Computed values

When Li3Be2I7 (space group C2, monoclinic) is calculated with r²SCAN, the formation energy is -1.00 eV/atom.
We ran r²SCAN on CaCu4Al (space group Cmmm) and found that its resistivity at 300 K of a square wire 8 nm wide in r2SCAN is 13.4 μΩ cm.